When AgMg2GaS4 (silver magnesium gallium sulfide) in I-42m, no. 121 is calculated with SevenNet-0 (machine-learned potential), the shear modulus (VRH average) is 18.29 GPa, the VRH-averaged elastic modulus E is 49.31 GPa, the second-order elastic constant C11 is 68.99 GPa, the second-order elastic constant C12 is 46.22 GPa, the second-order elastic constant C13 is 46.75 GPa and the second-order elastic constant C33 is 68.07 GPa.
When In4Al2PSb5 in P3m1, no. 156 is calculated with PET-MAD-S 1.6 (machine-learned potential), the shear modulus (VRH average) is 23.15 GPa, the VRH-averaged elastic modulus E is 59.83 GPa, the second-order elastic constant C11 is 80.26 GPa, the second-order elastic constant C12 is 33.64 GPa, the second-order elastic constant C13 is 26.74 GPa and the second-order elastic constant C33 is 98.18 GPa.
When LuZrSbO6 in P312, no. 149 is calculated with DFT-PBEsol, the shear modulus (VRH average) is 74.58 GPa, the VRH-averaged elastic modulus E is 192.9 GPa, the second-order elastic constant C11 is 294.1 GPa, the second-order elastic constant C12 is 139.5 GPa and the second-order elastic constant C13 is 107.1 GPa.
When the V-Ru compound V2Ru in P-3m1, no. 164 is calculated with PET-OMat-S (machine-learned potential), the shear modulus (VRH average) is 99.53 GPa, the VRH-averaged elastic modulus E is 260.4 GPa, the second-order elastic constant C11 is 347.7 GPa, the second-order elastic constant C12 is 156.7 GPa, the second-order elastic constant C13 is 172.0 GPa and the second-order elastic constant C33 is 338.8 GPa.
When SrAg2Se2 (strontium silver selenide) in P-3m1, no. 164 is calculated with PET-OMAD-S (machine-learned potential), the shear modulus (VRH average) is 15.53 GPa, the VRH-averaged elastic modulus E is 42.44 GPa, the second-order elastic constant C11 is 85.24 GPa, the second-order elastic constant C12 is 42.30 GPa, the second-order elastic constant C13 is 36.95 GPa and the second-order elastic constant C33 is 76.51 GPa.
When YWN3 (yttrium tungsten nitride) in P21/m, no. 11 is calculated with DFT-PBEsol, the shear modulus (VRH average) is 41.54 GPa, the VRH-averaged elastic modulus E is 108.8 GPa, the Poisson's ratio from the Hill-averaged bulk and shear moduli is 0.310, the longitudinal sound velocity v_l (polycrystalline) is 4.710 km s⁻¹ and the shear sound speed (polycrystalline) is 2.474 km s⁻¹.
We ran MACE-MPA-0 (machine-learned potential) on the Ba-Au-Zn-Ga compound BaAuZn2Ga in I4mm, no. 107 and found that its shear modulus (VRH average) is 17.31 GPa, its VRH-averaged elastic modulus E is 46.04 GPa, its second-order elastic constant C11 is 75.29 GPa, its second-order elastic constant C12 is 20.87 GPa, its second-order elastic constant C13 is 39.32 GPa and its second-order elastic constant C33 is 56.05 GPa.
When PtO2F in C2221, no. 20 is calculated with DFT-PBEsol, the shear modulus (VRH average) is 12.74 GPa, the VRH-averaged elastic modulus E is 31.10 GPa, the Poisson's ratio from the Hill-averaged bulk and shear moduli is 0.221, the longitudinal sound velocity v_l (polycrystalline) is 2.178 km s⁻¹, the shear sound speed (polycrystalline) is 1.304 km s⁻¹ and the elastic-constant Debye temperature T_D is 179.8 K.
We ran PET-OMAD-S (machine-learned potential) on ZnInAsSe in R3m, no. 160 and found that its shear modulus (VRH average) is 26.03 GPa, its VRH-averaged elastic modulus E is 67.64 GPa, its second-order elastic constant C11 is 97.11 GPa, its second-order elastic constant C12 is 38.83 GPa, its second-order elastic constant C13 is 31.89 GPa and its second-order elastic constant C33 is 106.7 GPa.
We ran PET-MAD-S 1.6+D3(BJ) (machine-learned potential) on InGa4BAs6 in P3m1 and found that its shear modulus (VRH average) is 41.39 GPa, its VRH-averaged elastic modulus E is 103.9 GPa, its second-order elastic constant C11 is 126.3 GPa, its second-order elastic constant C12 is 42.07 GPa, its second-order elastic constant C13 is 35.54 GPa and its second-order elastic constant C33 is 158.6 GPa.
We ran SevenNet-l3i5 (machine-learned potential) on MgIn2GeN4 in I-42m, no. 121 and found that its shear modulus (VRH average) is 62.50 GPa, its VRH-averaged elastic modulus E is 162.5 GPa, its second-order elastic constant C11 is 186.3 GPa, its second-order elastic constant C12 is 105.2 GPa, its second-order elastic constant C13 is 114.9 GPa and its second-order elastic constant C33 is 176.3 GPa.
When the La-Zn-Al compound LaZn3Al in I4mm, no. 107 is calculated with PET-OMat-S (machine-learned potential), the shear modulus (VRH average) is 34.81 GPa, the VRH-averaged elastic modulus E is 88.98 GPa, the second-order elastic constant C11 is 120.0 GPa, the second-order elastic constant C12 is 27.65 GPa, the second-order elastic constant C13 is 53.66 GPa and the second-order elastic constant C33 is 91.37 GPa.
When Sc2InAl3N6 (scandium indium aluminum nitride) in Pm, no. 6 is calculated with SevenNet-l3i5 (machine-learned potential), the shear modulus (VRH average) is 102.7 GPa, the VRH-averaged elastic modulus E is 263.9 GPa, the highest Γ-point phonon frequency of the simulation cell is 720.2 1/cm, the Poisson's ratio from the Hill-averaged bulk and shear moduli is 0.285, the longitudinal sound velocity v_l (polycrystalline) is 8.268 km s⁻¹ and the shear sound speed (polycrystalline) is 4.533 km s⁻¹.
We ran PET-MAD-S 1.6 (machine-learned potential) on RbLiTeBr6 in P312 and found that its shear modulus (VRH average) is 5.22 GPa, its VRH-averaged elastic modulus E is 13.59 GPa, its second-order elastic constant C11 is 22.85 GPa, its second-order elastic constant C12 is 9.15 GPa, its second-order elastic constant C13 is 7.84 GPa and its second-order elastic constant C33 is 12.79 GPa.
When the Ir-Rh-Pt compound IrRh2Pt in I4/mmm, no. 139 is calculated with MACE-MPA-0 (machine-learned potential), the shear modulus (VRH average) is 149.9 GPa, the VRH-averaged elastic modulus E is 387.5 GPa, the second-order elastic constant C11 is 460.9 GPa, the second-order elastic constant C12 is 236.5 GPa, the second-order elastic constant C13 is 236.8 GPa and the second-order elastic constant C33 is 459.3 GPa.
We ran GFN1-xTB (tight binding) on ZrMoS4 (zirconium molybdenum sulfide) in Pmmn, no. 59 (remark: doubtful: it relaxed to a cell whose proportions differ from the given one's by over 8%) and found that its shear modulus (VRH average) is 18.97 GPa, its VRH-averaged elastic modulus E is 50.75 GPa and its Poisson's ratio from the Hill-averaged bulk and shear moduli is 0.338.